With r2SCAN, we obtain for tetragonal V2O5 (vanadium pentoxide) in P-4m2 a high-frequency relative permittivity used in polaron modelling of 5.87, a zero-frequency permittivity ε(0) used in polaron modelling of 36.5 and a ⟨ħω_LO⟩ of 85 meV.